crystal	space group	method	calculated band gap [eV]
K2Cd3Bi4	Cmce	r2SCAN+rVV10	0.0
K2Ag4Se3	C2/m	HSE06	0.8